compound, space group, system, theory, result
monoclinic PtAg3, C2/m, "(010) slab, 5.7 Å thick film", r²SCAN, density of states within about 0.2 eV of the Fermi energy 0.241 states/eV per atom
tetragonal Ni3Cu, P4/mmm, -, PBEsol, cell length a 2.465 Å; lattice parameter c 6.977 Å